W5S7Se3 (Cm), sheet, 2 layers by r2SCAN+D3(BJ)-ATM+SOC (remark: doubtful) -> ionization energy 5.18 eV
tetragonal Rb2SiH5F (I4mm, #107), (100) slab, 5.7 Å slab by DFT-r2SCAN -> ionization energy 4.46 eV
monoclinic Ta2W3S8Se2 (Cm, #8), 2D form, thickness 1 layer by DFT-r2SCAN -> ionization energy 5.84 eV
HfSn2S6 (C2/m), sheet, 1 layer by r2SCAN+D3(BJ) -> ionization energy 6.95 eV
HgIn4As4Se (R3m), (11-20) surface, 6.5 Å film by DFT-HSE06 -> ionization energy 5.42 eV
monoclinic Cd3O2S (Cc, #9), (010) slab, 11.3 Å slab by DFT-r2SCAN -> ionization energy 6.23 eV
monoclinic Ca2AlBiO6 (P21/c, #14), (010) slab, 8.4 Å slab by DFT (LDA) -> ionization energy 6.24 eV
monoclinic AsP (P21/m, #11), 2D form, thickness 1 layer by r2SCAN+D3(BJ) -> ionization energy 5.81 eV
trigonal SrPb2Te3 (P-3m1, #164), (11-20) slab, 11.5 Å slab by LAK -> ionization energy 4.50 eV
monoclinic InGaAl2O6 (C2/c, #15), (100) slab, 8.0 Å slab by DFT (LDA) -> ionization energy 7.62 eV
Na2TiO3, (001)-cut slab, thickness ≈ 8 Å, K substituted for the outermost Na by MGGAC -> ionization energy 4.43 eV
hexagonal Fr3OI (P63/mmc, #194), (10-10) slab, 7.0 Å slab by TM -> ionization energy 3.14 eV
tetragonal hafnium monosulfide (I41md, #109), (110) slab, 8.3 Å slab by DFT-r2SCAN -> ionization energy 2.81 eV
BeAg2SnS4 (I-4), (100) surface, 11.3 Å film by DFT-PBEsol -> ionization energy 5.35 eV
monoclinic ordered MoSe0.5Te1.5 (P2/m, #10), 2D form, thickness 1 layer by rVV10 (remark: doubtful) -> ionization energy 4.94 eV
monoclinic CaYO2Cl (C2/m, #12), (010) slab, 7.9 Å slab by DFT-PBEsol -> ionization energy 5.25 eV
monoclinic ordered GaP0.6As0.4 (C2, #5), (100) slab, 13.1 Å slab by DFT-r2SCAN -> ionization energy 5.01 eV
hexagonal MgCdZnS3 (P63mc, #186), (10-10) slab, 6.9 Å slab by DFT (LDA) -> ionization energy 4.37 eV
barium copper sulfur fluoride, (100)-cut slab, thickness ≈ 8 Å, Cl substituted for the outermost F by DFT-HSE06 -> ionization energy 5.29 eV
tetragonal FrK2CrO4 (I-42m, #121), (100) slab, 15.9 Å slab by DFT-HSE06 -> ionization energy 4.18 eV
orthorhombic beryllium silicon nitride, (010) slab, 8.6 Å slab by HSE12s -> ionization energy 7.28 eV
Hf4PtS10 (C2/m), sheet, 1 layer by r2SCAN+D3(BJ) -> ionization energy 6.56 eV
orthorhombic zinc metagermanate (Pnma, #62), (100) slab, 10.1 Å slab by r2SCAN+SOC -> ionization energy 6.87 eV
AgAsO3 (C2/m), (110) surface, 4.1 Å film by DFT-HSE06 -> ionization energy 7.20 eV
Rb2TeO2F4 (C2/m), (110) surface, 10.4 Å film by HISS -> ionization energy 7.75 eV
CsLuTe2 (R-3m), (11-20) surface, 6.6 Å film by DFT-r2SCAN -> ionization energy 3.99 eV
trigonal Li2PdBr6 (P-31m, #162), 2D form, 4-layer-thick film by DFT (LDA) -> ionization energy 7.03 eV
MgPb4S2Se3 (R3m), (11-20) surface, 4.2 Å film by r2SCAN+rVV10 (remark: doubtful: the cells may differ in a second way, such as a distortion that only some of them made, so their differences needn't come from the stated change) -> ionization energy 5.23 eV
monoclinic Rb2AgCl7 (C2/m, #12), (010) slab, 10.3 Å slab by r2SCAN+rVV10 -> ionization energy 7.16 eV
monoclinic Mo3S5Te (Cm, #8), 2D form, thickness 1 layer by optB86b-vdW (remark: doubtful) -> ionization energy 5.46 eV
trigonal BaCa2P2 (P-3m1, #164), (10-11) slab, 14.5 Å slab by DFT (LDA) -> ionization energy 3.50 eV
orthorhombic magnesium tin nitride (Pna21, #33), (100) slab, 11.8 Å slab by DFT-HSE06 -> ionization energy 5.31 eV